DFT results

At the r2SCAN on HSE06 geometries level, an oxygen–aluminum divacancy in θ-aluminum(III) oxide (charge +2, spin 3/2, on the Al site with 4 O at a mean 1.77 Å and the O site with 3 Al at a mean 1.83 Å, about Cs symmetry, nucleus: Al with 6 O at 1.85 to 2.02 Å, 1.91 Å from the atom with the most spin, mean of 2 alike) (remark: the ground state is unsure; the isotropic part lacks core polarization) shows an isotropic ²⁷Al hyperfine coupling a of -8.15 MHz and an axial ²⁷Al hyperfine coupling b (A∥ = a + 2b) of 0.37 MHz.

At the DD-PBE0 on HSE06 geometries level, an Al-on-N antisite defect in AlN (aluminium nitride) (charge 0, spin 1, about C3v symmetry, nucleus: Al with 3 N at 1.90 Å and 1 Al at 2.29 Å, 2.29 Å from the atom with the most spin) (remark: the isotropic part lacks core polarization) shows an isotropic ²⁷Al hyperfine coupling a of -19.2 MHz and an axial ²⁷Al hyperfine coupling b (A∥ = a + 2b) of -0.95 MHz.